[r2SCAN] MgNa4N (P4/nmm): modulus of elasticity in shear = 11 GPa, Young's modulus E = 27 GPa